Crystal; Case; Theory; Remark; Mean tilt angle θ of the tails relative to the surface normal [deg]
bare Mo(110) surface; ordered monolayer of the phosphonic acid C6H2F5O3P (R-PO(OH)2 → RPO3H* + ½ H2, R = pentafluorophenyl), packing density 3.58 molecules/nm², 2 per supercell; rev-vdW-DF2; "this kind of calculation missed its lab check; such tilts were far too large"; 10
bare Cu(110) surface; ordered monolayer of the carboxylic acid C11H5F17O2 (R-COOH → RCOO* + ½ H2, R = 1H,1H,2H,2H-perfluorodecyl), packing density 3.19 molecules/nm², 2 per supercell; rev-vdW-DF2; "this kind of calculation missed its lab check; such tilts were far too large"; 37.5
clean ZrN(100) surface; ordered monolayer of the amine C12H27N (R-NH2 → RNH2*, R = dodecyl), packing density 3.82 molecules/nm², 2 per supercell; rev-vdW-DF2; "this kind of calculation missed its lab check; such tilts were far too large"; 49
bare Ta(110) surface; ordered monolayer of the thiol C11H24OS (R-SH → RS* + ½ H2, R = 11-hydroxyundecyl), packing density 5.21 molecules/nm², 2 per supercell; rev-vdW-DF2; "this kind of calculation missed its lab check; such tilts were far too large"; 29.5
clean NiAl(110) surface; ordered monolayer of the alkyne C8H6 (R-C≡CH → RCC* + ½ H2, R = phenyl), packing density 4.33 molecules/nm², 2 per supercell; rev-vdW-DF2; "this kind of calculation missed its lab check; such tilts were far too large"; 22.5